Calculated properties

tetragonal As₆Hf₄PbSn (I-42m) was studied in PBEsol, where its V/N equals 20.0 Å3/atom.

In3AlAs4 (Pmm2) was studied in r2SCAN+SOC, where its V/N equals 26.9 Å3/atom.